rev-vdW-DF2//r2SCAN+rVV10 gives CH₃ on the Si(100)-(2×1):H surface, one H on every dimer atom (coverage 0.85 per nm², reacted: CH4 (with H from the surface, unbound)) (remark: not checked against measurements; other products may be lower) a reactive adsorption energy from the gas (negative if exothermic) of -1.44 eV.
r2SCAN+rVV10 predicts that iPrOH adsorbed on dried amorphous SiO2, with strained, exposed Si and 1.4 free OH per nm² (coverage 0.69 per nm², reacted: split into C3H7O (on Si) and H (on O), 1 O-H bond opened) (remark: this method missed its lab check; one small patch, and a learned potential made the glass; the surface is metastable, as it has a lower form; other products may be lower) has a reactive adsorption energy from the gas (negative if exothermic) of -2.45 eV.
ωB97M-V//r2SCAN+rVV10 predicts that XeF2 adsorbed on chlorinated monoclinic HfO2(-111), with 2.3 terminal Cl and 6.9 bridging Cl per nm² (coverage 0.76 per nm², reacted: split into Xe (unbound) and 2 × F (on Hf), 2 Xe-F bonds opened) (remark: not checked against measurements; other products may be lower) has a reactive adsorption energy from the gas (negative if exothermic) of -3.69 eV.